Relaxed structures from a DFT study of the reaction O-H* + TaCl5 → O-TaCl4* + HCl (first ligand exchange) on hydroxylated monoclinic ZrO2(-111), with 4.5 bridging OH per nm²

They can include metastable forms and reference structures, such as a clean host or a free molecule. Learned potentials proposed many of the starting structures, and made any amorphous part.

A slab (Cl5H12O78TaZr36), relaxed in r2SCAN+rVV10 with the first 45 atoms held:
132
Lattice="11.9703 0 0 -4.9808 11.1149 0 0 0 27.5" pbc="T T F"
H 0.136 2.003 6.001
H 6.455 5.707 6.001
H 0.808 9.414 6
H 7.439 2.711 6.131
H 1.79 6.416 6.131
H -3.862 10.115 6.135
O -0.314 2.757 6.399
O 6.005 6.461 6.4
O 0.357 10.167 6.4
O 7.946 3.331 6.665
O 2.297 7.037 6.664
O -3.355 10.739 6.665
O 10.665 0.424 7.316
O 5.014 4.129 7.315
O -0.636 7.834 7.316
O 4.149 0.677 7.63
O 8.146 0.699 7.563
Zr 9.684 2.355 7.648
O -1.501 4.382 7.631
O 2.496 4.404 7.561
Zr 4.033 6.059 7.648
O -3.155 8.109 7.562
O 4.819 8.087 7.63
Zr -1.617 9.764 7.647
Zr 3.741 2.632 8.046
Zr -1.91 6.337 8.046
Zr 4.411 10.042 8.046
Zr 6.226 0.108 8.101
Zr 0.575 3.813 8.1
Zr 6.894 7.518 8.101
O 1.751 2.014 8.175
O 8.07 5.719 8.178
O 2.42 9.424 8.178
Zr 0.501 0.4 8.405
Zr 6.821 4.106 8.405
Zr 1.17 7.811 8.405
O 5.89 2.14 8.743
O 0.24 5.845 8.743
O 6.559 9.55 8.743
O -0.659 2.231 9.026
O 5.661 5.936 9.027
O 0.01 9.641 9.027
O 8.57 3.07 9.241
O 2.919 6.775 9.241
O -2.731 10.48 9.241
O 3.79 2.997 9.989
O -1.86 6.705 9.994
O 4.473 10.419 9.99
O 6.685 0.193 10.319
O 1.03 3.904 10.311
O 7.352 7.6 10.33
O 0.24 0.313 10.542
O 6.569 4.019 10.545
O 0.907 7.719 10.542
Zr 5.554 2.029 10.843
Zr -0.091 5.738 10.847
Zr 6.223 9.444 10.87
O 4.251 0.466 11.048
O -1.411 4.174 11.029
O 4.92 7.871 11.04
Zr -0.271 2.334 11.146
Zr 6.04 6.041 11.177
Zr 0.386 9.743 11.169
Zr 8.621 3.56 11.272
Zr 2.968 7.249 11.254
Zr -2.687 10.96 11.257
O 9.747 1.737 11.432
O 4.084 5.434 11.39
O -1.571 9.135 11.399
Zr 8.448 0.146 11.578
Zr 2.773 3.869 11.591
Zr -2.88 7.563 11.599
O 1.784 1.869 11.873
O 8.094 5.567 11.909
O 2.453 9.272 11.869
O 7.303 1.987 12.112
O 1.649 5.701 12.12
O -4.001 9.403 12.118
O 4.571 2.958 12.425
O -1.089 6.619 12.449
O 5.216 10.309 12.466
O -0.178 2.89 13.145
O 6.079 6.469 13.217
O 0.425 10.133 13.198
O 3.309 7.353 13.397
O -2.331 11.068 13.394
O 8.914 3.664 13.462
O 8.087 0.012 13.662
O 2.441 3.738 13.684
O -3.222 7.449 13.696
Zr 1.526 1.778 14.033
Zr 2.194 9.159 13.996
Zr 7.815 5.468 14.074
O 0.235 0.189 14.238
Zr 7.702 2.001 14.271
Zr 2.145 5.784 14.35
Zr -3.583 9.485 14.333
Zr 4.579 3.238 14.384
Zr -1.061 6.966 14.393
O 0.956 7.586 14.444
O 6.624 3.804 14.538
Zr 5.229 10.721 14.459
O 5.712 1.397 14.556
O 9.764 1.65 14.732
Zr -1.256 3.594 14.692
O 4.187 5.214 14.741
Zr -0.731 10.957 14.748
O 0.189 5.184 14.771
Zr 4.971 7.262 14.806
O -1.481 8.914 14.811
O 6.475 8.912 14.814
O 3.296 1.767 15.135
O -2.332 5.454 15.108
O 3.968 9.159 15.091
O 0.358 2.556 15.714
O 6.69 6.313 15.763
O 1.1 10.141 15.788
O -2.675 10.546 16.019
O 3.117 6.82 16.058
H 7.024 0.219 16.202
O 7.696 0.977 16.339
H 0.021 1.884 16.325
H 1.875 0.153 16.49
H 7.162 6.726 16.491
H 2.722 7.579 16.499
H 0.997 9.543 16.537
Cl 10.579 0.062 17.21
Cl 9.395 3.287 17.239
Ta 8.514 1.17 18.103
Cl 2.745 10.172 18.644
Cl 6.685 2.279 18.942
Cl 9.741 1.449 20.048

A slab (Cl5H12O78TaZr36), relaxed in r2SCAN+rVV10 with the first 45 atoms held:
132
Lattice="11.9703 0 0 -4.9808 11.1149 0 0 0 27.5" pbc="T T F"
H 0.136 2.003 6.001
H 6.455 5.707 6.001
H 0.808 9.414 6
H 7.439 2.711 6.131
H 1.79 6.416 6.131
H -3.862 10.115 6.135
O -0.314 2.757 6.399
O 6.005 6.461 6.4
O 0.357 10.167 6.4
O 7.946 3.331 6.665
O 2.297 7.037 6.664
O -3.355 10.739 6.665
O 10.665 0.424 7.316
O 5.014 4.129 7.315
O -0.636 7.834 7.316
O 4.149 0.677 7.63
O 8.146 0.699 7.563
Zr 9.684 2.355 7.648
O -1.501 4.382 7.631
O 2.496 4.404 7.561
Zr 4.033 6.059 7.648
O -3.155 8.109 7.562
O 4.819 8.087 7.63
Zr -1.617 9.764 7.647
Zr 3.741 2.632 8.046
Zr -1.91 6.337 8.046
Zr 4.411 10.042 8.046
Zr 6.226 0.108 8.101
Zr 0.575 3.813 8.1
Zr 6.894 7.518 8.101
O 1.751 2.014 8.175
O 8.07 5.719 8.178
O 2.42 9.424 8.178
Zr 0.501 0.4 8.405
Zr 6.821 4.106 8.405
Zr 1.17 7.811 8.405
O 5.89 2.14 8.743
O 0.24 5.845 8.743
O 6.559 9.55 8.743
O -0.659 2.231 9.026
O 5.661 5.936 9.027
O 0.01 9.641 9.027
O 8.57 3.07 9.241
O 2.919 6.775 9.241
O -2.731 10.48 9.241
O 3.792 3.005 9.991
O -1.846 6.722 9.989
O 4.465 10.414 9.988
O 6.68 0.196 10.311
O 1.032 3.898 10.326
O 7.355 7.603 10.315
O 0.247 0.315 10.543
O 6.559 4.018 10.546
O 0.908 7.723 10.544
Zr 5.56 2.034 10.846
Zr 6.225 9.438 10.838
Zr -0.096 5.74 10.869
O 4.242 0.465 11.02
O -1.405 4.173 11.023
O 4.919 7.875 11.033
Zr 0.396 9.743 11.147
Zr -0.282 2.341 11.171
Zr 6.038 6.042 11.176
Zr 8.616 3.557 11.263
Zr 2.968 7.253 11.26
Zr -2.678 10.975 11.265
O 9.737 1.732 11.401
O 4.088 5.425 11.411
O -1.556 9.148 11.443
Zr 8.427 0.165 11.582
Zr 2.77 3.857 11.596
Zr -2.858 7.552 11.577
O 1.769 1.867 11.9
O 8.096 5.581 11.884
O 2.459 9.28 11.865
O 7.301 1.991 12.108
O 1.652 5.698 12.114
O -4.005 9.399 12.103
O 4.536 2.88 12.448
O 5.25 10.35 12.435
O -1.11 6.606 12.467
O -0.235 2.802 13.201
O 6.08 6.497 13.204
O 0.488 10.287 13.159
O 8.989 3.653 13.391
O 3.332 7.361 13.395
O -2.379 11.078 13.447
O 8.106 0.041 13.674
O 2.423 3.742 13.696
O -3.193 7.454 13.678
Zr 7.829 5.475 14.036
Zr 2.221 9.173 14.016
Zr 1.502 1.785 14.063
O 0.9 7.608 14.226
Zr -3.561 9.444 14.246
Zr 7.788 2.084 14.327
O 6.585 3.861 14.254
Zr 2.067 5.783 14.334
Zr 4.588 3.266 14.39
Zr 5.254 10.659 14.386
O 0.31 0.132 14.538
Zr -1.086 7.024 14.451
O 6.404 8.849 14.707
Zr -0.562 11.001 14.716
O 9.837 1.512 14.798
Zr -1.355 3.574 14.787
O 0.137 5.216 14.783
O 4.156 5.208 14.786
Zr 4.941 7.232 14.782
O -1.542 9.095 14.799
O 5.862 1.498 14.852
O 3.333 1.719 15.087
O -2.354 5.478 15.097
O 3.969 9.183 15.141
O 6.688 6.268 15.733
O 1.106 9.96 15.695
O 0.374 2.639 15.76
O 8.683 3.152 16.029
O 2.955 6.844 16.01
H 0.212 1.963 16.427
H 7.371 8.733 16.394
O -3.641 8.922 16.44
H 1.539 10.395 16.433
H 8.252 3.894 16.468
H 2.489 7.563 16.451
H 7.106 6.437 16.587
Cl -0.966 7.475 17.303
Cl -1.459 10.816 17.431
Ta -2.709 8.887 18.206
Cl 8.006 6.97 18.697
Cl -4.374 10.307 18.988
Cl -1.624 8.899 20.234

A slab (Cl5H12O78TaZr36), relaxed in r2SCAN+rVV10 with the first 45 atoms held:
132
Lattice="11.9703 0 0 -4.9808 11.1149 0 0 0 27.5" pbc="T T F"
H 0.136 2.003 6.001
H 6.455 5.707 6.001
H 0.808 9.414 6
H 7.439 2.711 6.131
H 1.79 6.416 6.131
H -3.862 10.115 6.135
O -0.314 2.757 6.399
O 6.005 6.461 6.4
O 0.357 10.167 6.4
O 7.946 3.331 6.665
O 2.297 7.037 6.664
O -3.355 10.739 6.665
O 10.665 0.424 7.316
O 5.014 4.129 7.315
O -0.636 7.834 7.316
O 4.149 0.677 7.63
O 8.146 0.699 7.563
Zr 9.684 2.355 7.648
O -1.501 4.382 7.631
O 2.496 4.404 7.561
Zr 4.033 6.059 7.648
O -3.155 8.109 7.562
O 4.819 8.087 7.63
Zr -1.617 9.764 7.647
Zr 3.741 2.632 8.046
Zr -1.91 6.337 8.046
Zr 4.411 10.042 8.046
Zr 6.226 0.108 8.101
Zr 0.575 3.813 8.1
Zr 6.894 7.518 8.101
O 1.751 2.014 8.175
O 8.07 5.719 8.178
O 2.42 9.424 8.178
Zr 0.501 0.4 8.405
Zr 6.821 4.106 8.405
Zr 1.17 7.811 8.405
O 5.89 2.14 8.743
O 0.24 5.845 8.743
O 6.559 9.55 8.743
O -0.659 2.231 9.026
O 5.661 5.936 9.027
O 0.01 9.641 9.027
O 8.57 3.07 9.241
O 2.919 6.775 9.241
O -2.731 10.48 9.241
O 3.792 3.007 9.99
O -1.846 6.722 9.99
O 4.467 10.416 9.987
O 6.68 0.197 10.31
O 1.032 3.898 10.327
O 7.356 7.604 10.315
O 0.247 0.315 10.544
O 6.558 4.019 10.546
O 0.908 7.724 10.543
Zr 5.559 2.034 10.845
Zr 6.226 9.438 10.838
Zr -0.097 5.741 10.869
O 4.241 0.464 11.016
O -1.404 4.172 11.023
O 4.919 7.874 11.025
Zr 0.396 9.743 11.148
Zr -0.283 2.34 11.174
Zr 6.038 6.044 11.175
Zr 8.616 3.558 11.262
Zr 2.969 7.256 11.258
Zr -2.677 10.974 11.266
O 9.738 1.731 11.402
O 4.089 5.426 11.414
O -1.554 9.147 11.444
Zr 8.427 0.165 11.579
Zr 2.769 3.858 11.594
Zr -2.857 7.552 11.579
O 1.768 1.866 11.902
O 8.096 5.584 11.882
O 2.459 9.282 11.861
O 7.301 1.992 12.104
O 1.652 5.701 12.111
O -4.002 9.397 12.103
O 4.531 2.875 12.446
O 5.24 10.336 12.435
O -1.11 6.601 12.471
O -0.241 2.798 13.21
O 6.083 6.509 13.202
O 0.489 10.294 13.159
O 8.987 3.656 13.387
O 3.341 7.367 13.391
O -2.36 11.08 13.45
O 8.103 0.045 13.672
O 2.425 3.75 13.693
O -3.191 7.456 13.683
Zr 7.832 5.474 14.033
Zr 2.227 9.179 14.012
Zr 1.502 1.78 14.061
O 6.58 3.867 14.238
O 0.902 7.615 14.203
Zr -3.559 9.444 14.247
Zr 7.784 2.089 14.319
Zr 2.073 5.794 14.322
Zr 4.585 3.272 14.385
Zr 5.255 10.67 14.385
O 0.301 0.133 14.457
Zr -1.078 7.03 14.456
O 6.412 8.857 14.733
Zr -0.561 11.007 14.716
O 5.853 1.506 14.848
O 9.831 1.523 14.781
Zr -1.358 3.57 14.796
O 0.154 5.235 14.83
O 4.157 5.214 14.793
Zr 4.949 7.239 14.783
O -1.539 9.096 14.803
O 3.32 1.734 15.103
O -2.345 5.47 15.087
O 3.973 9.186 15.138
O 6.691 6.259 15.733
O 1.111 9.96 15.689
O 0.371 2.616 15.754
O 8.668 3.156 16.022
O 2.947 6.85 16.008
H 2.479 7.571 16.444
H 7.379 8.814 16.429
H 1.537 10.379 16.441
H 0.85 3.054 16.463
H 8.233 3.894 16.462
O -3.629 8.983 16.459
H 7.132 6.483 16.563
Cl -0.964 7.46 17.287
Cl -1.405 10.814 17.448
Ta -2.681 8.904 18.22
Cl 8.017 6.991 18.687
Cl -4.304 10.318 19.064
Cl -1.551 8.863 20.225

A slab (Cl5H12O78TaZr36), relaxed in r2SCAN+rVV10 with the first 45 atoms held:
132
Lattice="11.9703 0 0 -4.9808 11.1149 0 0 0 27.5" pbc="T T F"
H 0.136 2.003 6.001
H 6.455 5.707 6.001
H 0.808 9.414 6
H 7.439 2.71 6.131
H 1.79 6.416 6.131
H -3.862 10.115 6.135
O -0.314 2.757 6.399
O 6.005 6.461 6.4
O 0.357 10.167 6.4
O 7.946 3.331 6.665
O 2.297 7.037 6.664
O -3.355 10.739 6.665
O 10.665 0.424 7.316
O 5.014 4.129 7.315
O -0.636 7.834 7.316
O 4.15 0.677 7.63
O 8.146 0.699 7.563
Zr 9.684 2.355 7.648
O -1.501 4.382 7.631
O 2.496 4.404 7.561
Zr 4.033 6.059 7.648
O -3.154 8.109 7.562
O 4.819 8.087 7.63
Zr -1.617 9.764 7.648
Zr 3.741 2.632 8.046
Zr -1.91 6.337 8.046
Zr 4.411 10.042 8.046
Zr 6.226 0.108 8.101
Zr 0.575 3.813 8.1
Zr 6.894 7.518 8.101
O 1.75 2.014 8.175
O 8.07 5.719 8.178
O 2.42 9.424 8.178
Zr 0.501 0.4 8.405
Zr 6.821 4.106 8.405
Zr 1.17 7.811 8.405
O 5.89 2.14 8.743
O 0.24 5.845 8.743
O 6.559 9.55 8.743
O -0.659 2.231 9.026
O 5.661 5.936 9.027
O 0.01 9.641 9.027
O 8.57 3.07 9.241
O 2.919 6.775 9.241
O -2.731 10.48 9.24
O 3.789 2.996 9.989
O -1.86 6.704 9.994
O 4.473 10.42 9.989
O 6.684 0.193 10.319
O 1.03 3.903 10.312
O 7.353 7.6 10.328
O 0.24 0.312 10.543
O 6.569 4.019 10.544
O 0.908 7.719 10.542
Zr 5.554 2.029 10.842
Zr -0.091 5.738 10.848
Zr 6.223 9.443 10.871
O -1.41 4.175 11.034
O 4.918 7.873 11.038
O 4.25 0.466 11.055
Zr -0.271 2.334 11.145
Zr 6.042 6.041 11.173
Zr 0.386 9.742 11.169
Zr 8.62 3.561 11.271
Zr 2.969 7.248 11.254
Zr -2.688 10.957 11.259
O 9.746 1.739 11.431
O 4.084 5.435 11.389
O -1.571 9.134 11.397
Zr 8.447 0.147 11.578
Zr 2.774 3.869 11.592
Zr -2.88 7.563 11.602
O 1.784 1.867 11.876
O 8.095 5.568 11.908
O 2.454 9.27 11.87
O 7.3 1.988 12.113
O 1.649 5.7 12.122
O -4 9.4 12.12
O 4.58 2.968 12.425
O -1.086 6.623 12.451
O 5.216 10.315 12.464
O -0.179 2.883 13.146
O 6.085 6.476 13.206
O 0.423 10.126 13.198
O 3.312 7.349 13.399
O -2.338 11.064 13.396
O 8.894 3.662 13.463
O 8.085 0.012 13.661
O 2.445 3.735 13.685
O -3.224 7.441 13.7
Zr 1.522 1.773 14.035
Zr 2.192 9.158 13.996
Zr 7.815 5.475 14.076
O 0.235 0.182 14.261
Zr 7.701 2.002 14.275
Zr -3.586 9.476 14.345
Zr 4.579 3.229 14.384
Zr 2.149 5.78 14.356
Zr -1.056 6.961 14.397
O 5.708 1.393 14.541
O 0.96 7.583 14.454
Zr 5.223 10.716 14.456
O 6.629 3.804 14.612
O 9.762 1.65 14.73
Zr -1.257 3.59 14.691
Zr -0.735 10.952 14.746
O 0.197 5.178 14.772
O 4.194 5.204 14.759
Zr 4.973 7.267 14.796
O -1.479 8.91 14.803
O 6.461 8.893 14.771
O 3.293 1.765 15.136
O -2.32 5.439 15.092
O 3.96 9.167 15.096
O 0.355 2.556 15.716
O 6.688 6.331 15.772
O 1.096 10.143 15.788
O -2.665 10.54 16.021
O 3.127 6.819 16.063
H 7.015 0.21 16.195
O 7.687 0.972 16.334
H 0.02 1.883 16.326
H 6.516 5.642 16.424
H 1.889 0.146 16.496
H 2.732 7.58 16.501
H 0.994 9.544 16.536
Cl 10.563 0.068 17.216
Cl 9.375 3.293 17.229
Ta 8.5 1.17 18.098
Cl 2.722 10.182 18.653
Cl 6.66 2.29 18.917
Cl 9.711 1.469 20.049

A slab (H12O78Zr36), relaxed in r2SCAN+rVV10 with the first 45 atoms held:
126
Lattice="11.9703 0 0 -4.9808 11.1149 0 0 0 27.5" pbc="T T F"
H 0.136 2.003 6.001
H 6.455 5.707 6.001
H 0.808 9.414 6
H 7.439 2.71 6.131
H 1.79 6.416 6.131
H -3.862 10.115 6.135
O -0.314 2.757 6.399
O 6.005 6.461 6.4
O 0.357 10.167 6.4
O 7.946 3.331 6.665
O 2.297 7.037 6.664
O -3.355 10.739 6.665
O 10.665 0.424 7.316
O 5.014 4.129 7.315
O -0.636 7.834 7.316
O 4.15 0.677 7.63
O 8.146 0.699 7.563
Zr 9.684 2.355 7.648
O -1.501 4.382 7.631
O 2.496 4.404 7.561
Zr 4.033 6.059 7.648
O -3.154 8.109 7.562
O 4.819 8.087 7.63
Zr -1.617 9.764 7.648
Zr 3.741 2.632 8.046
Zr -1.91 6.337 8.046
Zr 4.411 10.042 8.046
Zr 6.226 0.108 8.101
Zr 0.575 3.813 8.1
Zr 6.894 7.518 8.101
O 1.75 2.014 8.175
O 8.07 5.719 8.178
O 2.42 9.424 8.178
Zr 0.501 0.4 8.405
Zr 6.821 4.106 8.405
Zr 1.17 7.811 8.405
O 5.89 2.14 8.743
O 0.24 5.845 8.743
O 6.559 9.55 8.743
O -0.659 2.231 9.026
O 5.661 5.936 9.027
O 0.01 9.641 9.027
O 8.57 3.07 9.241
O 2.919 6.775 9.241
O -2.731 10.48 9.24
O 3.795 3.011 9.988
O -1.855 6.716 9.988
O 4.465 10.417 9.991
O 6.686 0.194 10.318
O 1.035 3.9 10.317
O 7.354 7.607 10.32
O 0.243 0.314 10.545
O 6.561 4.018 10.546
O 0.912 7.725 10.545
Zr 5.562 2.03 10.845
Zr -0.088 5.734 10.842
Zr 6.232 9.44 10.845
O 4.246 0.465 11.018
O -1.404 4.17 11.018
O 4.916 7.874 11.025
Zr -0.283 2.339 11.169
Zr 6.037 6.043 11.17
Zr 0.387 9.749 11.168
Zr 8.618 3.552 11.264
Zr 2.967 7.259 11.265
Zr -2.682 10.967 11.263
O 9.741 1.724 11.414
O 4.089 5.431 11.415
O -1.563 9.139 11.417
Zr 8.425 0.159 11.589
Zr 2.773 3.865 11.587
Zr -2.878 7.572 11.586
O 1.775 1.872 11.889
O 8.098 5.575 11.886
O 2.447 9.281 11.89
O 7.303 1.99 12.115
O 1.648 5.702 12.119
O -4.001 9.409 12.122
O 4.54 2.89 12.435
O -1.101 6.605 12.43
O 5.225 10.304 12.442
O -0.225 2.825 13.19
O 6.091 6.524 13.196
O 0.448 10.233 13.189
O 8.991 3.649 13.401
O 3.317 7.36 13.406
O -2.321 11.07 13.405
O 8.098 0.038 13.691
O 2.439 3.748 13.687
O -3.209 7.454 13.684
Zr 1.522 1.793 14.033
Zr 7.839 5.477 14.026
Zr 2.193 9.194 14.032
Zr 7.768 2.07 14.348
O 6.594 3.869 14.287
Zr 2.119 5.779 14.346
Zr -3.519 9.49 14.342
O 0.283 0.171 14.357
Zr 4.599 3.252 14.375
Zr -1.057 6.948 14.369
O 0.948 7.578 14.373
Zr 5.272 10.653 14.384
O 5.831 1.469 14.804
O 9.843 1.492 14.818
Zr -1.349 3.555 14.78
O 0.169 5.168 14.791
O 4.191 5.212 14.769
Zr 4.974 7.236 14.791
O -1.46 8.906 14.799
Zr -0.67 10.971 14.778
O 6.522 8.887 14.868
O 3.322 1.766 15.114
O -2.34 5.478 15.125
O 4.001 9.155 15.108
O 0.345 2.569 15.774
O 6.709 6.261 15.767
O 1.02 9.978 15.772
O 8.673 3.138 16.036
O 3.069 6.821 16.054
O -2.571 10.542 16.055
H 0.016 1.8 16.253
H 7.22 6.883 16.294
H 0.691 9.21 16.253
H 8.22 3.889 16.436
H 2.014 0.204 16.464
H 2.668 7.592 16.469

A slab (Cl4H11O78TaZr36), relaxed in r2SCAN+rVV10 with the first 45 atoms held:
130
Lattice="11.9703 0 0 -4.9808 11.1149 0 0 0 27.5" pbc="T T F"
H 0.136 2.003 6.001
H 6.455 5.707 6.001
H 0.808 9.414 6
H 7.439 2.711 6.131
H 1.79 6.416 6.131
H -3.862 10.115 6.135
O -0.314 2.757 6.399
O 6.005 6.461 6.4
O 0.357 10.167 6.4
O 7.946 3.331 6.665
O 2.297 7.037 6.664
O -3.355 10.739 6.665
O 10.665 0.424 7.316
O 5.014 4.129 7.315
O -0.636 7.834 7.316
O 4.149 0.677 7.63
O 8.146 0.699 7.563
Zr 9.684 2.355 7.648
O -1.501 4.382 7.631
O 2.496 4.404 7.561
Zr 4.033 6.059 7.648
O -3.155 8.109 7.562
O 4.819 8.087 7.63
Zr -1.617 9.764 7.647
Zr 3.741 2.632 8.046
Zr -1.91 6.337 8.046
Zr 4.411 10.042 8.046
Zr 6.226 0.108 8.101
Zr 0.575 3.813 8.1
Zr 6.894 7.518 8.101
O 1.751 2.014 8.175
O 8.07 5.719 8.178
O 2.42 9.424 8.178
Zr 0.501 0.4 8.405
Zr 6.821 4.106 8.405
Zr 1.17 7.811 8.405
O 5.89 2.14 8.743
O 0.24 5.845 8.743
O 6.559 9.55 8.743
O -0.659 2.231 9.026
O 5.661 5.936 9.027
O 0.01 9.641 9.027
O 8.57 3.07 9.241
O 2.919 6.775 9.241
O -2.731 10.48 9.241
O 3.796 3.026 9.99
O -1.848 6.723 9.99
O 4.487 10.479 9.968
O 6.677 0.215 10.303
O 1.04 3.892 10.322
O 7.354 7.595 10.305
O 0.246 0.32 10.546
O 6.575 4.034 10.54
O 0.903 7.724 10.547
Zr 6.223 9.439 10.845
Zr 5.547 2.053 10.852
Zr -0.09 5.734 10.856
O 4.242 0.466 10.999
O -1.407 4.167 10.987
O 4.903 7.882 10.952
Zr -0.251 2.325 11.163
Zr 6.031 6.05 11.165
Zr 2.965 7.273 11.241
Zr 0.381 9.765 11.159
Zr 8.629 3.577 11.257
Zr -2.682 10.974 11.28
O 4.093 5.445 11.427
Zr 8.421 0.172 11.541
O 9.768 1.747 11.495
O -1.541 9.126 11.452
Zr 2.783 3.845 11.617
Zr -2.878 7.561 11.577
O 2.43 9.33 11.834
O 1.815 1.867 11.909
O 8.101 5.583 11.906
O 7.313 2.014 12.099
O 1.661 5.69 12.104
O -4.006 9.379 12.077
O 4.57 2.911 12.448
O 5.122 10.235 12.417
O -1.141 6.557 12.468
O -0.121 3.006 13.137
O 6.149 6.669 13.159
O 0.485 10.354 13.212
O 3.337 7.433 13.342
O -2.286 10.991 13.389
O 9.017 3.701 13.455
O 8.138 0.126 13.679
O 2.451 3.753 13.743
O -3.174 7.509 13.704
O 0.161 0.256 13.829
Zr 2.23 9.206 13.985
Zr 1.606 1.704 14.113
Zr 7.837 5.535 14.054
O 0.887 7.621 14.083
O 6.591 3.882 14.151
Zr 7.866 2.122 14.268
Zr 2.098 5.847 14.275
Zr -3.616 9.547 14.273
Zr 5.254 10.773 14.334
Zr 4.586 3.409 14.414
Zr -1.086 7.039 14.405
O 4.171 5.353 14.599
Zr -1.161 3.654 14.656
Zr 4.97 7.35 14.722
O 6.461 9.024 14.795
Zr -0.63 10.871 14.83
O 3.523 1.703 14.905
O 9.831 1.693 14.904
O 0.189 5.297 14.852
O -1.6 9.019 15.034
O -2.317 5.472 15.111
O 4.001 9.231 15.053
O 6.051 1.462 15.257
O 1.08 9.765 15.647
O 0.43 2.606 15.706
O 6.645 6.322 15.707
O -3.326 11.07 15.79
O 2.989 6.912 15.948
H 0.285 1.968 16.413
O 7.872 2.863 16.364
H 6.445 5.668 16.391
H 2.554 7.613 16.446
H 1.497 10.061 16.469
H -2.831 11.066 16.618
Ta 6.566 1.902 17.134
Cl 4.891 3.72 17.054
Cl 7.989 0.045 17.516
Cl 4.494 0.324 17.521
Cl 6.677 2.46 19.394

A slab (Cl4H11O78TaZr36), relaxed in r2SCAN+rVV10 with the first 45 atoms held:
130
Lattice="11.9703 0 0 -4.9808 11.1149 0 0 0 27.5" pbc="T T F"
H 0.136 2.003 6.001
H 6.455 5.707 6.001
H 0.808 9.414 6
H 7.439 2.711 6.131
H 1.79 6.416 6.131
H -3.862 10.115 6.135
O -0.314 2.757 6.399
O 6.005 6.461 6.4
O 0.357 10.167 6.4
O 7.946 3.331 6.665
O 2.297 7.037 6.664
O -3.355 10.739 6.665
O 10.665 0.424 7.316
O 5.014 4.129 7.315
O -0.636 7.834 7.316
O 4.149 0.677 7.63
O 8.146 0.699 7.563
Zr 9.684 2.355 7.648
O -1.501 4.382 7.631
O 2.496 4.404 7.561
Zr 4.033 6.059 7.648
O -3.155 8.109 7.562
O 4.819 8.087 7.63
Zr -1.617 9.764 7.647
Zr 3.741 2.632 8.046
Zr -1.91 6.337 8.046
Zr 4.411 10.042 8.046
Zr 6.226 0.108 8.101
Zr 0.575 3.813 8.1
Zr 6.894 7.518 8.101
O 1.751 2.014 8.175
O 8.07 5.719 8.178
O 2.42 9.424 8.178
Zr 0.501 0.4 8.405
Zr 6.821 4.106 8.405
Zr 1.17 7.811 8.405
O 5.89 2.14 8.743
O 0.24 5.845 8.743
O 6.559 9.55 8.743
O -0.659 2.231 9.026
O 5.661 5.936 9.027
O 0.01 9.641 9.027
O 8.57 3.07 9.241
O 2.919 6.775 9.241
O -2.731 10.48 9.241
O 3.795 3.023 9.988
O -1.848 6.716 9.989
O 4.484 10.471 9.973
O 6.677 0.213 10.309
O 1.043 3.891 10.322
O 7.353 7.596 10.305
O 0.246 0.318 10.548
O 6.572 4.032 10.538
O 0.905 7.727 10.55
Zr 5.551 2.052 10.849
Zr 6.219 9.439 10.846
Zr -0.085 5.733 10.852
O 4.242 0.466 11.006
O -1.402 4.165 10.99
O 4.901 7.885 10.954
Zr -0.253 2.326 11.161
Zr 6.03 6.05 11.165
Zr 2.962 7.279 11.245
Zr 0.376 9.77 11.184
Zr 8.63 3.575 11.255
Zr -2.678 10.969 11.275
O 4.092 5.449 11.426
O -1.55 9.121 11.442
Zr 8.422 0.169 11.548
O 9.768 1.744 11.486
Zr 2.787 3.849 11.612
Zr -2.878 7.552 11.569
O 2.425 9.335 11.85
O 1.815 1.863 11.91
O 8.099 5.579 11.897
O 7.316 2.011 12.096
O 1.661 5.692 12.102
O -4.01 9.377 12.084
O 4.571 2.917 12.438
O 5.141 10.249 12.432
O -1.135 6.549 12.46
O -0.131 2.969 13.148
O 6.149 6.675 13.157
O 0.448 10.326 13.244
O 3.336 7.439 13.345
O 9.023 3.7 13.446
O -2.295 10.983 13.387
O 8.131 0.123 13.683
O 2.454 3.758 13.732
O -3.182 7.483 13.689
O 0.173 0.248 13.915
Zr 7.844 5.527 14.049
Zr 2.205 9.214 13.999
Zr 1.621 1.697 14.094
O 6.595 3.882 14.125
O 0.897 7.605 14.097
Zr 7.865 2.123 14.26
Zr 2.109 5.845 14.27
Zr -3.611 9.511 14.25
Zr 4.6 3.414 14.401
Zr -1.073 7.01 14.4
Zr 5.25 10.773 14.356
O 4.176 5.357 14.593
Zr -1.158 3.635 14.671
Zr 4.972 7.348 14.722
O 6.48 9.024 14.836
O 3.534 1.731 14.892
O 9.83 1.693 14.891
O 0.209 5.274 14.887
Zr -0.694 10.854 14.912
O -1.577 8.943 14.998
O -2.307 5.448 15.109
O 4 9.228 15.056
O 6.062 1.484 15.27
O 0.445 2.568 15.717
O 6.652 6.311 15.7
O 1.061 9.772 15.676
O -2.979 10.986 15.736
O 3 6.899 15.958
O 7.895 2.9 16.341
H 6.45 5.656 16.383
H 2.565 7.606 16.448
H 0.904 2.937 16.477
H 1.48 10.07 16.495
H -3.095 11.037 16.688
Ta 6.6 1.935 17.132
Cl 4.907 3.748 17.05
Cl 8.031 0.081 17.494
Cl 4.552 0.375 17.568
Cl 6.742 2.525 19.385
